DFT results

r²SCAN predicts that KRbCdCl2Br2 (space group Cmcm) has a ΔE_mix vs. I4/mmm Rb2CdCl2Br2 and I4/mmm K2CdCl2Br2 of 1.351 meV/atom.